First-principles data

fcc Cu Σ33 (225)[1-10] symmetric tilt GB by r2SCAN (remark: this method missed its lab check; may include another fault beside the boundary; may depend on the cell's size) -> γ<sub>GB</sub> 0.598 J/m²
Zr (hcp) bicrystal with a (22-43) symmetric tilt boundary, rotation axis [1-100] by PBEsol (remark: the same calculation in r2SCAN missed its lab check; may depend on the cell's size; the boundary is a wide layer) -> γ<sub>GB</sub> 0.550 J/m²
(50-53) twin GB in TaN (WC prototype) by r2SCAN (remark: not checked against measurements; a lower structure may exist) -> γ<sub>GB</sub> 2.756 J/m², excess volume per unit area 0.54 angstrom